At the DFT (PBEsol) level, A-type Lu2O3 [P-3m1] (+1.5% biaxial strain in the (0001) plane) shows an a-axis lattice constant of 3.617 Å, a unit-cell parameter c of 5.622 Å, a ρ_calc of 10.38 g cm⁻³, an average nearest-neighbor distance of 2.236 Å, a shortest bond length from Lu to its first coordination sphere of 2.166 Å and a maximum first-shell Lu–neighbour separation r_max of 2.515 Å. In experiments on unstrained Lu2O3 (bixbyite, Ia-3), the density is 9.39 g/cm³ (single crystal).